According to r²SCAN, Sc6P3TeSe2 (space group C2/m) has a formation enthalpy of -1.76 eV atom⁻¹. At the PBEsol level, orthorhombic TiWN2 (space group #25) shows a formation enthalpy of -1.25 eV atom⁻¹. At the PBEsol level, orthorhombic ordered PbSi0.5Ge1.5 (space group #44) shows a formation enthalpy of 0.25 eV atom⁻¹. At the r²SCAN level, monoclinic Ba2SrIn2As3P (space group #8) shows a formation enthalpy of -1.04 eV atom⁻¹.